With r2SCAN+rVV10, we obtain for a substitutional Zr impurity at the Ti site in Hf₂Nb₂TiC₅ (space group #160) (1-in-4 replacement) a DOS near E_F (about ±0.4 eV) of 0.271 states/eV per atom.